Simulation summary

CuV2Te2O10 [P-1]; r2SCAN; C44 60.1 GPa; C55 38.3 GPa; C66 55.8 GPa; C14 19.0 GPa; C15 -5.2 GPa; C16 13.7 GPa
tetragonal SrMg4Pd2 [P42/mnm, tetragonal]; r2SCAN; C11 74.5 GPa; C12 39.3 GPa; C13 44.7 GPa; C33 84.2 GPa; C44 28.9 GPa; C66 23.9 GPa
monoclinic La2CoF8 [C2/m, monoclinic]; r2SCAN+U; C11 159 GPa; C12 29.6 GPa; C13 71.1 GPa; C22 172 GPa; C23 55.3 GPa; C33 116 GPa
Nb2IrS6 [C2/m]; r2SCAN+rVV10; C11 44.1 GPa; C12 15.3 GPa; C13 15.4 GPa; C22 177 GPa; C23 38.5 GPa; C33 143 GPa
MoFeP [Pnma]; r2SCAN; C44 168 GPa; C55 162 GPa; C66 171 GPa
monoclinic Mn5S8 [C2/m, monoclinic]; r2SCAN; C46 0.1 GPa
Hf2Pd3Au [P4mm]; r2SCAN; C11 227 GPa; C12 162 GPa; C13 128 GPa; C33 290 GPa; C44 69.8 GPa; C66 111 GPa
hexagonal Hf6PtSe2 [P-62m, hexagonal]; r2SCAN; C11 216 GPa; C12 93.9 GPa; C13 110 GPa; C33 206 GPa; C44 71.8 GPa
TlPrTe2 [R-3m]; r2SCAN+rVV10; C11 59.9 GPa; C12 16.3 GPa; C13 24.5 GPa; C33 51.9 GPa; C44 28.7 GPa; C14 12.8 GPa
trigonal ordered Hf0.5Ti1.5Al [P-3m1, trigonal]; r2SCAN; C11 230 GPa; C12 95.0 GPa; C13 54.3 GPa; C33 219 GPa; C44 76.6 GPa; C14 2.6 GPa
In2GaAlS6 [C2/c]; r2SCAN; C11 54.4 GPa; C12 36.7 GPa; C13 18.3 GPa; C22 62.7 GPa; C23 22.9 GPa; C33 58.8 GPa
Sc4Rh [I4/m]; r2SCAN; C16 21.3 GPa
tetragonal Sc12ZnIn3 [P4/mmm, tetragonal]; r2SCAN; C11 110 GPa; C12 41.7 GPa; C13 42.4 GPa; C33 103 GPa; C44 46.6 GPa; C66 48.6 GPa
tetragonal Nb6VCu [I4/mmm, tetragonal]; r2SCAN; C11 238 GPa; C12 133 GPa; C13 132 GPa; C33 252 GPa; C44 32.4 GPa; C66 34.1 GPa
Mg2Au3Sn [P4/mmm]; r2SCAN; C11 102 GPa; C12 83.4 GPa; C13 81.5 GPa; C33 109 GPa; C44 27.4 GPa; C66 33.1 GPa
orthorhombic ordered LaSe0.2S0.8 [Immm, orthorhombic]; r2SCAN+rVV10; C11 137 GPa; C12 24.3 GPa; C13 92.2 GPa; C22 207 GPa; C23 24.4 GPa; C33 137 GPa